Computed values

crystal, system, functional, remark, result
bare (-111) surface of monoclinic HfO2, "N atom (in C2H6N; bonded to 2 C, and to Hf of the surface) of reacted SiMe2(NMe2)2 (split into C4H12NSi (on Hf and O) and C2H6N (on Hf)), coverage 0.76 × 10¹⁴ cm⁻²", r2SCAN ΔSCF on r2SCAN+rVV10 geometries, not checked against measurements; other products may be lower, ΔEb(N 1s) vs. N bound to 2 C and one Si in gaseous (CH3)2Si[N(CH3)2]2 -1.27 eV; initial-state N 1s CLS (ref.: N bonded to 2 C and Si in gas-phase BDMADMS) 0.39 eV; screening contribution to ΔBE(N 1s) relative to N bonded to 2 C and Si in gaseous (CH3)2Si[N(CH3)2]2 -1.66 eV
gaseous SnHEt, name: ethylhydridotin, ωB97M-V//ωB97X-D3(BJ), -, "cation relaxation energy (E_relaxed − E_neutral geometry) -0.35 eV; ΔE_relax (anion, neutral geometry → anion geometry) -0.05 eV"
the reaction MoO2Br2* → MoO2Br* + Br* on Mo(110) precovered with 5.3 Br per nm², 1.12 nm² cell, rev-vdW-DF2, "the barrier may be too high, as the path starts above the reactants' lowest state; the layer rearranges into a higher form than its reference, and a lower one may exist", "d(Mo–Br) at the transition state for the bond being cleaved 3.85 Å; abs(ν_imag) at the TS, rigid slab 26 1/cm; net Bader charge of the adsorbate at the transition state -2.15 e; ZPE correction to the forward barrier -0.01 eV"
the gas-phase reaction Ni(CO)4 → Ni(CO)3 + CO, -, CCSD(T)//PBE0-D3(BJ), the program warned about an electronic state, DH_298 (bond dissociation enthalpy) 124.8 kJ/mol